Computed values

The V_Ge–V_Ge center in germanium-I (at the measured lattice, charge -2, spin 1, about C2h symmetry, nucleus: Ge with 4 Ge at 2.45 to 2.46 Å, 6.19 Å from the atom with the most spin, mean of 4 alike) was studied in HSE (remark: the ground state is unsure; probably depends on the cell's size; the isotropic part lacks core polarization), where its ⁷³Ge A-tensor principal component with the smallest absolute value equals -5.14 MHz, its intermediate-magnitude principal value of the ⁷³Ge hyperfine tensor equals -5.25 MHz and its principal ⁷³Ge HFCC of greatest magnitude equals -6.67 MHz.
An O atom (bonded to 2 In and 1 Ga; 3.79 Å from the defect) at an O vacancy (charge +2; the missing O was bonded to 2 In and 1 Zn; nearest metals In at 1.9 Å, In at 2.3 Å, Zn at 2.4 Å, Ga at 3.4 Å and Ga at 3.5 Å) in InGaZnO4 with an amorphous structure was studied in r²SCAN (remark: not checked against measurements; a learned potential made the glass; includes a lasting rearrangement of the glass; without the cell's charged background, about 0.2 eV higher per unit of positive charge; with the core hole its sign may differ), where its O 1s XPS binding energy shift (initial-state approximation) referenced to the mean of all O sites in the defect-free film equals -0.03 eV and its O 1s binding energy shift in the initial-state approximation, relative to the same atom without the defect equals -0.01 eV.
The reaction SiMe2(tBu)(NMe2) → C8H20NSi* + H* (by C-H scission; SiMe2(tBu)(NMe2) = (tert-butyl)(dimethylamino)dimethylsilane) on bare copper(111) (supercell area of 0.88 nm²) was studied in r2SCAN+rVV10 (remark: not checked against measurements), where its E(adsorbed products) − E(separated reactants) equals -0.26 eV.
La2Ir7 in R-3m (r2SCAN structure) was studied in HSE, where its average Fermi velocity equals 3.90 ×10⁵ m/s.
Within HSE, W_i in zinc-blende gallium monoarsenide (remark: a lower state may be missing; this method missed its lab check) is found to have a lowest stable net charge of 0.00 e.
An O atom (bonded to 2 In, 1 Ga and 1 Zn; 3.56 Å from the defect) at an O vacancy holding one H (charge -1; as H on metal; the missing O was bonded to 2 In, 1 Ga and 1 Zn; nearest metals In at 1.5 Å, In at 1.8 Å, In at 2.6 Å, In at 2.8 Å and Ga at 3.4 Å) in amorphous In-Ga-Zn oxide (In:Ga:Zn = 2:3:1) was studied in r²SCAN (remark: such values missed their lab check; a learned potential made the glass; metals trap two of the electrons, and in HSE06 such forms are almost never as stable as charge +1), where its ¹⁷O quadrupolar coupling constant C_Q equals 3.36 MHz and its electric field gradient asymmetry parameter equals 0.09.
the reaction TaCp(CO)4(g) + 2 SiH4(g) → TaSi2(s) + 5/2 C2H2(g) + 4 CO(g) + 4 H2(g) was studied in RPBE//rev-vdW-DF2 (remark: this method missed its lab check, putting depositions too far uphill), where its reaction energy without zero-point or thermal corrections equals 6.86 eV, its reaction free energy ΔG(T = 200 °C, p_i = 1 bar for each gas) equals 1.34 eV, its reaction free energy ΔG(T = 300 °C, p_i = 1 bar for each gas) equals 0.31 eV and its reaction free energy ΔG(T = 400 °C, p_i = 1 bar for each gas) equals -0.73 eV.
interstitial carbon at the commensurate Ti(0001)/Al3Sc(111) interface (solute coverage 1 atom per 0.87 nm², 1:4 coincidence cell, 0° rotation, Ti strained -1.6% and -1.6%) was studied in RPBE (remark: not checked against measurements; an idealized interface, with no sites tried inside the Ti), where its segregation energy of the most favorable segregation site, with respect to an interstitial site in bulk Al3Sc (negative for binding) equals -1.29 eV.
the gas-phase reaction GaEt3 + H2O → GaEt2(OH) + C2H6 was studied in transition-state theory on ωB97M-V//PBE0-D3(BJ) (remark: not checked against measurements; the barrier from the reactants' complex may be much higher), where its log10(k′/s⁻¹), with k′ the pseudo-first-order rate constant at 100 Pa co-reactant and 200 °C equals -2.8, its log10(k′/s⁻¹), with k′ the pseudo-first-order rate constant at 100 Pa co-reactant and 300 °C equals -1.8 and its log10(k′/s⁻¹), with k′ the pseudo-first-order rate constant at 100 Pa co-reactant and 400 °C equals -1.1.
an isolated Cu adatom on a pseudomorphic Mo monolayer on W(110) was studied in r2SCAN+rVV10 (remark: the added element's arrangement is assumed), where its shortest adatom–Mo bond length at the global-minimum site equals 2.50 Å, its perpendicular height over the clean surface's highest atom, in the most favorable site equals 1.89 Å, its Bader charge at the preferred adsorption site equals -0.28 e and its absolute Hirshfeld spin moment of the adatom at its most stable site equals 0.00 μB.
Within rev-vdW-DF2, MoF6 adsorbed on TiN(111) with a full monolayer of O at the next N lattice sites and 1/3 ML H bonded to the O (molecularly adsorbed at 1.08 per nm²) (remark: not checked against measurements; an idealized termination; a bond of the surface opens) is found to have an adsorption energy, defined as E(adsorbate/surface) − E(surface) − E(free adsorbate) of -1.45 eV.
Within r2SCAN+rVV10, the reaction AlCl3(PMe3)* + 3 H* (on O) → Al vacancy holding 3 H + AlCl3(PMe3)(g) at a top Al atom (originally bonded to 3 O) on bare α-Al2O3(0001) (1.37 nm² cell) (remark: not checked against measurements; a state may be metastable) is found to have an etch product desorption energy of 2.89 eV.
gaseous CuFCl (name: chlorofluorocopper) was studied in ωB97M-V//ωB97X-D3(BJ), where its energy change on structural relaxation of the anion after vertical electron attachment equals -0.05 eV.
Within ωB97M(2) with measured sublimation enthalpies, the reaction Ir(EtCp)(chd)(g) + 13 NH3(g) → Ir(s) + 13 HCN(g) + 43/2 H2(g) (chd: 1,3-cyclohexadiene) (remark: the same calculation in ωB97M-V missed its lab check) is found to have a ΔH_rxn(298 K) of 23.37 eV.
Within HSE06 ΔSCF on r2SCAN+rVV10 geometries, a C atom (in C9H17N2O3Zr; bonded to H, 2 C and Zr; C-C 1.41 to 1.52 Å, C-Zr 2.50 Å; one of 2 alike) of the adsorbed product of the step O-Zr(C5H5)(NMe2)2* + O3 → O-Zr(NMe2)2(C5H5O3)* (earlier: ZrCp(NMe2)3 binds at O-H and loses NMe2 as HNMe2) on ZrO2(-111) (monoclinic, hydroxylated, bridging OH at 4.5 nm⁻²) (0.75 nm⁻² coverage) (remark: its lab check passed, but had no case like this; the product may have lower forms) is found to have a C 1s core ionization energy (relative to the vacuum level of the surface with no adsorbate, calibrated using one experimental peak) of 288.55 eV.
the gas-phase dissociation SiHClI2 → SiHI2 + Cl was studied in r2SCAN-D4//ωB97X-D3(BJ) (remark: not checked against measurements), where its D_0 equals 4.33 eV.